Simulation summary

substitutional Cl at the O site in a-InGaZnO with In:Ga:Zn = 2:1:1, in place of an O atom that was bonded to two Zn (1.99, 2.02 Å) and two In (2.15, 2.17 Å) by DD-PBE0 (remark: a learned potential made the glass; not checked against measurements; one site in one model) → reaction energy for filling the oxygen vacancy with ½Cl2 (charge state 0 → +1, Fermi level at the CBM, negative if favorable) -1.71 eV, reaction energy for filling the oxygen vacancy with ½Cl2 (charge state +2 → +1, Fermi level at the CBM, negative if favorable) -3.04 eV
L12 Zn3Nb, (111) surface orientation, in-plane transport direction orthogonal to [10-1], no grain boundaries, purely diffuse surface scattering by r2SCAN + a Boltzmann size-effect model (remark: not checked against measurements; its bulk resistivity comes from a calculation that missed its lab check) → 295 K resistivity of a 5 nm-thick film 21.8 μΩ·cm, 295 K resistivity of a 10 nm-thick film 17.2 μΩ·cm, 295 K resistivity of a 20 nm-thick film 14.5 μΩ·cm